{"formula": "Si-Si oxidation by ClO⁻(aq) at SiF2-Si (edge of H-passivated Si10 cage, Si(100) cluster model)", "case": "3 further explicit waters, etchant at 1 mol/L, one-step oxidation", "xc": "ωB97M-V/SMD//B3LYP-D4", "remark": "this method missed its lab check; rough, as its top isn't a saddle; only the oxidant's O transfer was searched, and its Cl transfer may be much faster", "ΔG‡(25 °C, largest rise from reactants or any earlier minimum) [kJ/mol]": 32.7, "log10 of the Eyring rate constant per bond (s⁻¹) at 25 °C and 1 M etchant": 7.1}
{"formula": "the aqueous cleavage of the Zn-O bond of Zn(OH)(H2O)2-OZn(OH)(H2O)2 (a cluster model of an oxide of In, Ga, Zn or Sn, such as IGZO or ITO) by H2SO4", "case": "3 further explicit waters, etchant at 1 mol/L, its parts already together, a path on which the metal first binds the new group", "xc": "ωB97M-V/SMD//B3LYP-D4", "remark": "this method missed its lab check; the metal has fewer neighbors than in many solids, so may react far more easily than its film; the metal may hold too few waters; ωB97M-V's barriers on metals are below measured ones; forms with a further bridge, which can be much lower, were left out", "ΔG‡(25 °C, largest rise from reactants or any earlier minimum) [kJ/mol]": 32.8, "decadic logarithm of the Eyring–Polanyi rate per bond in s⁻¹ at 25 °C with the pre-formed etchant complex at 1 mol dm⁻³": 7.0}
{"formula": "aqueous cleavage of the Ge-Ge bond of GeH3-GeH3 (a cluster model of germanium) by HF2⁻ with NH4⁺", "case": "3 further explicit waters, etchant at 1 mol/L, its parts already together, direct path with no adduct", "xc": "ωB97M-V/SMD//B3LYP-D4", "remark": "this method missed its lab check; ωB97M-V's barriers for Ge and SiGe are far above those from measured etch rates", "ΔG‡(25 °C, largest rise from reactants or any earlier minimum) [kJ/mol]": 145.9, "decadic logarithm of the Eyring–Polanyi rate per bond in s⁻¹ at 25 °C with the pre-formed etchant complex at 1 mol dm⁻³": -12.8}
{"formula": "OH⁻-mediated Ti–O bond cleavage in the TiF3-OSi(OH)3 cluster model of titanium silicate in aqueous solution", "case": "3 further explicit waters, etchant at 1 mol/L, hydrolysis", "xc": "r2SCAN-D4/SMD//B3LYP-D4", "remark": "this method missed its lab check; the metal has fewer neighbors than in many solids, so may react far more easily than its film; the metal may hold too few waters; ωB97M-V's barriers on metals are below measured ones; forms with a further bridge, which can be much lower, were left out", "ΔG‡(25 °C, largest rise from reactants or any earlier minimum) [kJ/mol]": 30.0, "log10 of the Eyring rate constant per bond (s⁻¹) at 25 °C and 1 M etchant": 7.5}
{"formula": "hydrolytic cleavage of the Si–O bond in aqueous SiH3-OH", "case": "3 further explicit waters, in pure water, an alternative to the lowest path found, direct path with no adduct", "xc": "ωB97M-V/C-PCM//B3LYP-D4", "remark": "this method missed its lab check", "ΔG‡(25 °C, largest rise from reactants or any earlier minimum) [kJ/mol]": 101.2}
{"formula": "the aqueous cleavage of the Si-C bond of Si(OH)2F-CH2SiH3 (a cluster model of SiC or SiCO) by NH2O⁻", "case": "3 further explicit waters, etchant at 1 mol/L, a second alternative to the lowest path found, direct path with no adduct", "xc": "r2SCAN-D4/SMD//B3LYP-D4", "remark": "this method missed its lab check", "ΔG‡(25 °C, largest rise from reactants or any earlier minimum) [kJ/mol]": 136.4}
{"formula": "the aqueous oxidation of the Si-H bond of Si(SiH3)2F-H (a cluster model of silicon) by H2O2 with NH3", "case": "3 further explicit waters, etchant at 1 mol/L, its parts already together, multistep oxidation", "xc": "ωB97M-V/C-PCM//B3LYP-D4", "remark": "this method missed its lab check; probably too high, as this functional overestimates saddles with a long O-O bond", "ΔG‡(25 °C, largest rise from reactants or any earlier minimum) [kJ/mol]": 69.7, "decadic logarithm of the Eyring–Polanyi rate per bond in s⁻¹ at 25 °C with the pre-formed etchant complex at 1 mol dm⁻³": 0.6}
{"formula": "aq. Br2 oxidation of Zn(OH)(H2O)2-SeH (Zn-Se bond, ZnSe cluster model)", "case": "3 further explicit waters, etchant at 1 mol/L, multistep oxidation", "xc": "PBE0-D3(BJ)/SMD//B3LYP-D4", "remark": "this method missed its lab check; the metal has fewer neighbors than in many solids, so may react far more easily than its film; the metal may hold too few waters; ωB97M-V's barriers on metals are below measured ones", "ΔG‡(25 °C, largest rise from reactants or any earlier minimum) [kJ/mol]": 21.0, "log10 of the Eyring rate constant per bond (s⁻¹) at 25 °C and 1 M etchant": 9.1}
{"formula": "Si–H bond-breaking reaction of the model silicon cluster Si(SiH3)3-H with water in the aqueous phase", "case": "2 further explicit waters, in pure water, direct path with no adduct", "xc": "PBE0-D3(BJ)/SMD//B3LYP-D4", "remark": "this method missed its lab check", "ΔG‡(25 °C, largest rise from reactants or any earlier minimum) [kJ/mol]": 142.4, "log10 of the pseudo-first-order Eyring rate constant per bond in s⁻¹ at 25 °C in pure water": -12.1}
{"formula": "aqueous cleavage of the Hf-N bond of Hf(NH2)3-NHHf(NH2)3 (a cluster model of a nitrogen-rich nitride of Hf) by OH⁻", "case": "3 further explicit waters, etchant at 1 mol/L, hydrolysis", "xc": "ωB97M-V/SMD//B3LYP-D4", "remark": "this method missed its lab check; the metal has fewer neighbors than in many solids, so may react far more easily than its film; the metal may hold too few waters; ωB97M-V's barriers on metals are below measured ones; forms with a further bridge, which can be much lower, were left out", "ΔG‡(25 °C, largest rise from reactants or any earlier minimum) [kJ/mol]": 59.6, "log10 of the Eyring rate constant per bond (s⁻¹) at 25 °C and 1 M etchant": 2.4}
{"formula": "the aqueous cleavage of the Si-Si bond of SiH(SiH3)(OH)-SiH3 (a cluster model of silicon) by HF2⁻ with NH4⁺", "case": "3 further explicit waters, etchant at 1 mol/L, its parts already together, associative path", "xc": "ωB97M-V/C-PCM//B3LYP-D4", "remark": "this method missed its lab check", "ΔG‡(25 °C, largest rise from reactants or any earlier minimum) [kJ/mol]": 77.7, "decadic logarithm of the Eyring–Polanyi rate per bond in s⁻¹ at 25 °C with the pre-formed etchant complex at 1 mol dm⁻³": -0.8}
{"formula": "aq. Cl2 oxidation of In(OH)2(H2O)-AsH2 (In-As bond, InAs cluster model)", "case": "3 further explicit waters, etchant at 1 mol/L, an alternative to the lowest path found, multistep oxidation", "xc": "ωB97M-V/C-PCM//B3LYP-D4", "remark": "this method missed its lab check; rough, as a constrained structure stands in for a saddle; the metal has fewer neighbors than in many solids, so may react far more easily than its film; the metal may hold too few waters; ωB97M-V's barriers on metals are below measured ones", "ΔG‡(25 °C, largest rise from reactants or any earlier minimum) [kJ/mol]": 17.7}
{"formula": "Si–N bond cleavage in Si(NH2)(OH)2-NH2 (a silicon nitride cluster model) by HF2⁻ with NH4⁺ in aqueous solution", "case": "3 further explicit waters, etchant at 1 mol/L, its parts already together, an alternative to the lowest path found, associative path", "xc": "r2SCAN-D4/SMD//B3LYP-D4", "remark": "this method missed its lab check; ωB97M-V's Si-N barriers are far below those from measured etch rates", "ΔG‡(25 °C, largest rise from reactants or any earlier minimum) [kJ/mol]": 27.1}
{"formula": "the aqueous cleavage of the Zn-O bond of Zn(OH)(H2O)2-OSn(OH)3 (a cluster model of an oxide of In, Ga, Zn or Sn, such as IGZO or ITO) by H2O2 (keeping its O-O bond)", "case": "3 further explicit waters, etchant at 1 mol/L, a path on which the metal first binds the new group", "xc": "ωB97M-V/C-PCM//B3LYP-D4", "remark": "this method missed its lab check; the metal has fewer neighbors than in many solids, so may react far more easily than its film; the metal may hold too few waters; ωB97M-V's barriers on metals are below measured ones; forms with a further bridge, which can be much lower, were left out", "ΔG‡(25 °C, largest rise from reactants or any earlier minimum) [kJ/mol]": 39.6, "log10 of the Eyring rate constant per bond (s⁻¹) at 25 °C and 1 M etchant": 5.9}
{"formula": "aqueous cleavage of the Si-Si bond of Si(OSiH3)2(SiH3)-SiH3 (a cluster model of silicon under its native oxide) by F⁻", "case": "3 further explicit waters, etchant at 1 mol/L, associative path", "xc": "ωB97M-V/SMD//B3LYP-D4", "remark": "this method missed its lab check; B3LYP-D4 and ωB97M-V disagree, so the saddle may be misplaced", "ΔG‡(25 °C, largest rise from reactants or any earlier minimum) [kJ/mol]": 55.0, "log10 of the Eyring rate constant per bond (s⁻¹) at 25 °C and 1 M etchant": 3.2, "dilute-limit log k at 25 °C (k = second-order Eyring rate constant per bond in M⁻¹ s⁻¹)": 3.2}
{"formula": "Si-Ge bond breaking by HF(aq) plus H3O⁺(aq) in SiGe modeled as a SiH2(OH)-GeH3 cluster", "case": "3 further explicit waters, etchant at 1 mol/L, its parts already together, an alternative to the lowest path found, associative path", "xc": "ωB97M-V/C-PCM//B3LYP-D4", "remark": "this method missed its lab check; ωB97M-V's barriers for Ge and SiGe are far above those from measured etch rates", "ΔG‡(25 °C, largest rise from reactants or any earlier minimum) [kJ/mol]": 116.3}
{"formula": "oxidation of the Ge–Si bond in Ge(SiH3)(OH)2-SiH3 (a cluster model of SiGe) by aqueous H2O2 in the presence of HCl", "case": "3 further explicit waters, etchant at 1 mol/L, its parts already together, a second alternative to the lowest path found, multistep oxidation", "xc": "ωB97M-V/C-PCM//B3LYP-D4", "remark": "this method missed its lab check; ωB97M-V's barriers for Ge and SiGe are far above those from measured etch rates", "ΔG‡(25 °C, largest rise from reactants or any earlier minimum) [kJ/mol]": 93.4}
{"formula": "the aqueous cleavage of the Zr-O bond of Zr(OH)3-OZr(OH)3 (a cluster model of ZrO2) by HF2⁻", "case": "1 further explicit water, etchant at 1 mol/L, a path on which the metal first binds the new group", "xc": "r2SCAN-D4/SMD//B3LYP-D4", "remark": "this method missed its lab check; the metal has fewer neighbors than in many solids, so may react far more easily than its film; the metal may hold too few waters; with so few waters the barrier may be far off; ωB97M-V's barriers on metals are below measured ones; forms with a further bridge, which can be much lower, were left out", "ΔG‡(25 °C, largest rise from reactants or any earlier minimum) [kJ/mol]": 51.8, "log10 of the Eyring rate constant per bond (s⁻¹) at 25 °C and 1 M etchant": 3.7}
{"formula": "hydrolysis of the Ge–O bond in the GeO2 cluster model Ge(OGeH3)2(OH)-OGeH3 by H2O in aqueous solution", "case": "3 further explicit waters, in pure water, associative path", "xc": "LC-ωPBE-D3(BJ)/SMD//B3LYP-D4", "remark": "this method missed its lab check", "ΔG‡(25 °C, largest rise from reactants or any earlier minimum) [kJ/mol]": 68.7, "log10 of the pseudo-first-order Eyring rate constant per bond in s⁻¹ at 25 °C in pure water": 0.8}
{"formula": "the aqueous cleavage of the Si-O bond of SiF-O at a corner of the cube Si8O12, whose other corners bear H (a cluster model of SiO2) by HF with H3O⁺", "case": "3 further explicit waters, etchant at 1 mol/L, its parts already together, associative path", "xc": "r2SCAN-D4/SMD//B3LYP-D4", "remark": "this method missed its lab check", "ΔG‡(25 °C, largest rise from reactants or any earlier minimum) [kJ/mol]": 75.3, "decadic logarithm of the Eyring–Polanyi rate per bond in s⁻¹ at 25 °C with the pre-formed etchant complex at 1 mol dm⁻³": -0.4}
{"formula": "B-N bond hydrolysis of B(NH2)2-NHB(NH2)2 (BN cluster model) in water with H3PO4 assistance", "case": "3 further explicit waters, etchant at 1 mol/L, associative path", "xc": "PBE0-D3(BJ)/SMD//B3LYP-D4", "remark": "this method missed its lab check; probably overstates the barrier, as another protonated group would leave first", "ΔG‡(25 °C, largest rise from reactants or any earlier minimum) [kJ/mol]": 64.2, "log10 of the Eyring rate constant per bond (s⁻¹) at 25 °C and 1 M etchant": 1.6}
{"formula": "the aqueous cleavage of the B-N bond of B(NH2)(OH)-NHB(NH2)2 (a cluster model of boron nitride) by H3PO4", "case": "3 further explicit waters, etchant at 1 mol/L, an alternative to the lowest path found, associative path", "xc": "PBE0-D3(BJ)/SMD//B3LYP-D4", "remark": "this method missed its lab check", "ΔG‡(25 °C, largest rise from reactants or any earlier minimum) [kJ/mol]": 46.1}
{"formula": "H3O⁺-mediated Ge–O bond hydrolysis in Ge(OH)3–OGe(OH)3 (GeO2 cluster model) in aqueous solution", "case": "6 further explicit waters, etchant at 1 mol/L, associative path", "xc": "ωB97M-V/SMD//B3LYP-D4", "remark": "this method missed its lab check; probably too high, as the hydronium must stay beside the bond", "ΔG‡(25 °C, largest rise from reactants or any earlier minimum) [kJ/mol]": 41.8, "log10 of the Eyring rate constant per bond (s⁻¹) at 25 °C and 1 M etchant": 5.5, "dilute-limit log k at 25 °C (k = second-order Eyring rate constant per bond in M⁻¹ s⁻¹)": 5.5}
{"formula": "Mo–O bond-breaking reaction with two HF in aqueous etching of MoO3, modeled by the MoO2(OH)-OMoO2OH cluster", "case": "3 further explicit waters, etchant at 1 mol/L, its parts already together, a path on which the metal first binds the new group", "xc": "PBE0-D3(BJ)/SMD//B3LYP-D4", "remark": "this method missed its lab check; a lower path may exist; the metal has fewer neighbors than in many solids, so may react far more easily than its film; the metal may hold too few waters; ωB97M-V's barriers on metals are below measured ones; forms with a further bridge, which can be much lower, were left out", "ΔG‡(25 °C, largest rise from reactants or any earlier minimum) [kJ/mol]": 37.5, "decadic logarithm of the Eyring–Polanyi rate per bond in s⁻¹ at 25 °C with the pre-formed etchant complex at 1 mol dm⁻³": 6.2}
{"formula": "the aqueous oxidation of the Ge-Ge bond of Ge(OH)3-GeH3 (a cluster model of germanium) by H2O2 with HCl", "case": "3 further explicit waters, etchant at 1 mol/L, its parts already together, a second alternative to the lowest path found, multistep oxidation", "xc": "PBE0-D3(BJ)/SMD//B3LYP-D4", "remark": "this method missed its lab check; rough, as a constrained structure stands in for a saddle; ωB97M-V's barriers for Ge and SiGe are far above those from measured etch rates", "ΔG‡(25 °C, largest rise from reactants or any earlier minimum) [kJ/mol]": 117.7}
{"formula": "Si-N cleavage at Si(NH2)2-NH in the silicon nitride ring model Si(NH2)2NH(SiH2NH)3 by HF + H3O⁺ (aq)", "case": "3 further explicit waters, etchant at 1 mol/L, its parts already together, an alternative to the lowest path found, associative path", "xc": "PBE0-D3(BJ)/SMD//B3LYP-D4", "remark": "this method missed its lab check; the vibrations don't confirm a saddle; ωB97M-V's Si-N barriers are far below those from measured etch rates", "ΔG‡(25 °C, largest rise from reactants or any earlier minimum) [kJ/mol]": 56.3}
{"formula": "hydrolysis of the Ge–Si bond in the SiGe cluster model Ge(SiH3)(OH)2-SiH3 by H2O in aqueous solution", "case": "6 further explicit waters, in pure water, direct path with no adduct", "xc": "ωB97M-V/SMD//B3LYP-D4", "remark": "this method missed its lab check; ωB97M-V's barriers for Ge and SiGe are far above those from measured etch rates", "ΔG‡(25 °C, largest rise from reactants or any earlier minimum) [kJ/mol]": 151.5, "log10 of the pseudo-first-order Eyring rate constant per bond in s⁻¹ at 25 °C in pure water": -13.7}
{"formula": "Sn–N bond breaking by HF2⁻(aq) in the SnF3-NHSn(OH)3 cluster model of an oxidized Sn nitride surface", "case": "3 further explicit waters, etchant at 1 mol/L, a path on which the metal first binds the new group", "xc": "r2SCAN-D4/SMD//B3LYP-D4", "remark": "this method missed its lab check; the metal has fewer neighbors than in many solids, so may react far more easily than its film; the metal may hold too few waters; ωB97M-V's barriers on metals are below measured ones; forms with a further bridge, which can be much lower, were left out", "ΔG‡(25 °C, largest rise from reactants or any earlier minimum) [kJ/mol]": 110.4, "log10 of the Eyring rate constant per bond (s⁻¹) at 25 °C and 1 M etchant": -6.5}
{"formula": "oxidative attack of ClO⁻ on the Si–Si bond of the SiH2F–SiH3 cluster model of Si in water", "case": "3 further explicit waters, etchant at 1 mol/L, multistep oxidation", "xc": "ωB97M-V/C-PCM//B3LYP-D4", "remark": "this method missed its lab check; rough, as its top isn't a saddle; only the oxidant's O transfer was searched, and its Cl transfer may be much faster", "ΔG‡(25 °C, largest rise from reactants or any earlier minimum) [kJ/mol]": 37.3, "log10 of the Eyring rate constant per bond (s⁻¹) at 25 °C and 1 M etchant": 6.3}
{"formula": "reaction of H3PO4 with Si(OH)3–OSiH3 (model compound for SiO2) that cleaves the Si–O linkage in aqueous solution", "case": "1 further explicit water, etchant at 1 mol/L, an alternative to the lowest path found, associative path", "xc": "LC-ωPBE-D3(BJ)/SMD//B3LYP-D4", "remark": "this method missed its lab check", "ΔG‡(25 °C, largest rise from reactants or any earlier minimum) [kJ/mol]": 75.6}
{"formula": "aq. H2O2 oxidation of Ge(SiH3)(OH)2-SiH3 (Ge-Si bond, SiGe cluster model)", "case": "no further explicit waters, etchant at 1 mol/L, multistep oxidation", "xc": "LC-ωPBE-D3(BJ)/SMD//B3LYP-D4", "remark": "this method missed its lab check; ωB97M-V's barriers for Ge and SiGe are far above those from measured etch rates", "ΔG‡(25 °C, largest rise from reactants or any earlier minimum) [kJ/mol]": 129.6, "log10 of the Eyring rate constant per bond (s⁻¹) at 25 °C and 1 M etchant": -9.9}
{"formula": "the aqueous cleavage of the Ge-O bond of Ge(OH)3-OH by acid hydrolysis with H3O⁺", "case": "3 further explicit waters, etchant at 1 mol/L, an alternative to the lowest path found, associative path", "xc": "ωB97M-V/SMD//B3LYP-D4", "remark": "this method missed its lab check; probably too high, as the hydronium must stay beside the bond", "ΔG‡(25 °C, largest rise from reactants or any earlier minimum) [kJ/mol]": 48.8}